{"formula": "Al3PdRh2Zr3", "sg": "P-62m", "xc": "PBEsol+DMFT", "largest persistent d-electron local moment in the paramagnet [μB]": 0.023, "largest instantaneous d-shell moment m_inst [μB]": 1.224, "quasiparticle mass renormalization": 1.020}
{"formula": "Au2CuMo", "sg": "P4/mmm", "xc": "PBEsol+DMFT", "largest persistent d-electron local moment in the paramagnet [μB]": 0.181, "largest instantaneous d-shell moment m_inst [μB]": 1.819, "quasiparticle mass renormalization": 1.113}
{"formula": "FeInMn2", "sg": "F-43m", "xc": "PBEsol+DMFT", "remark": "not the ground state", "largest persistent d-electron local moment in the paramagnet [μB]": 3.678, "largest instantaneous d-shell moment m_inst [μB]": 3.812}
{"formula": "LiNbOsSi", "sg": "F-43m", "xc": "PBEsol+DMFT", "largest persistent d-electron local moment in the paramagnet [μB]": 0.000, "largest instantaneous d-shell moment m_inst [μB]": 1.676}
{"formula": "NbNi", "sg": "P21/m", "case": "in the unit cell of NiHf", "xc": "PBEsol+DMFT", "largest persistent d-electron local moment in the paramagnet [μB]": 0.185, "largest instantaneous d-shell moment m_inst [μB]": 1.793, "quasiparticle mass renormalization": 1.270}
{"formula": "Ni3Zn", "sg": "Pm-3m", "case": "on the lattice of Ni3Al", "xc": "PBEsol+DMFT", "largest persistent d-electron local moment in the paramagnet [μB]": 0.224, "largest instantaneous d-shell moment m_inst [μB]": 0.990, "quasiparticle mass renormalization": 1.963}
{"formula": "Co2Ge2Zr", "sg": "I4/mmm", "case": "+0.8% (110) biaxial strain", "xc": "PBEsol+DMFT", "largest persistent d-electron local moment in the paramagnet [μB]": 0.191, "largest instantaneous d-shell moment m_inst [μB]": 1.397, "quasiparticle mass renormalization": 1.315}
{"formula": "CsCo2P2", "sg": "I4/mmm", "case": "+1.6% uniaxial strain along [001], other dimensions held", "xc": "PBEsol+DMFT", "largest persistent d-electron local moment in the paramagnet [μB]": 0.118, "largest instantaneous d-shell moment m_inst [μB]": 1.399, "quasiparticle mass renormalization": 1.236}